Calculated properties

interstitial hydrogen in amorphous indium tin zinc oxide (In:Sn:Zn = 4:1:1) | HSE06 (relaxed in HSE06) (remark: a learned potential made the glass; not checked against measurements; the RPA puts such levels lower in energy) | sample-to-sample spread (1σ) in the +1/-1 transition level, with each charge at its most stable site and only the hydride form at charge -1: 0.11 eV